formula  space group  functional  calculated band gap E_g [eV]
BaB2TeO6  R-3  HSE  3.83